interstitial hydrogen near the interfaces of a ZrO₂/SiO₂ bilayer dielectric on Si(001), 1.7 Å into the amorphous SiO2 from interface 1, the upper (001) face of Si against SiO2, bonded to 1 O at charge +1, bonded to 1 Si at charge -1, Fermi level at the VBM of Si, against H2 molecules | HSE (remark: one site in one model; probably a metastable form; not checked against measurements) | E_form(q = +1) 0.69 eV | E_form(q = 0) 2.42 eV
SiHI₂* on the Ni-terminated δ-Ni₂Si(100) surface (axes b < a < c) | r2SCAN+rVV10//rev-vdW-DF2 (remark: the same calculation in rev-vdW-DF2 missed its lab check; some starts fell apart, so it may be short-lived) | ΔE_form with HI, SiH₄ and H₂ gases as the energy reference -4.37 eV
SiH3SiHSiH3 adsorbed on Si-terminated NiSi2(111) | RPBE//rev-vdW-DF2 (remark: the same calculation in rev-vdW-DF2 missed its lab check) | formation energy relative to SiH₄(g) and H₂(g) -0.02 eV
extra O atom at an interstitial site near the amorphous HfO₂/amorphous SiO₂ interface, 2.2 Å into the amorphous SiO2 from interface 2, bonded to 1 O + 1 Si at charge 0, bonded to 1 Hf + 1 Si at charge -2, Fermi level at the VBM of amorphous HfO2, against O2 molecules | HSE (remark: one site in one model; includes a wider rearrangement of the stack; not converged with the cell's size; not checked against measurements) | E_form(q = -2) 3.96 eV
CH3CH adsorbed on Al-terminated RuAl(100) | rev-vdW-DF2 (remark: this method missed its lab check) | formation energy relative to CH₄(g) and H₂(g) 1.77 eV
O vacancy near the interface of SiO₂ on the ±c polar faces of 4H-SiC, 1.7 Å into the amorphous SiO2 from interface 2, the C face, (000-1), of 4H-SiC against SiO2, at a site bonded to 2 Si, Fermi level at the VBM of 4H-SiC, against O2 molecules | HISS (remark: one site in one model; not checked against measurements) | E_form(q = +2) 4.08 eV | E_form(q = +1) 5.12 eV | E_form(q = 0) 6.31 eV | E_form(q = -1) 8.99 eV | E_form(q = -2) 12.87 eV
O-site N dopant in amorphous InGaZnO (In/Ga/Zn = 2/3/1), O site originally coordinated by two Ga (1.94, 2.06 Å) and two In (2.23, 2.37 Å), Fermi level at the CBM, relative to ½N₂ and ½O₂ | HISS (remark: a learned potential made the glass; not checked against measurements, and a related check on crystals missed; one site in one model) | E_form, charge state +1 5.49 eV | E_form, charge state -1 3.30 eV
Mo(HN(CH3)2)(N(CH3)2)2(NH) adsorbed on Mo/N-terminated β-Mo2N(001) | r2SCAN+rVV10//rev-vdW-DF2 (remark: the same calculation in rev-vdW-DF2 missed its lab check) | ΔE_f [Mo(s), CH₄(g), NH₃(g), H₂(g) reference] 2.47 eV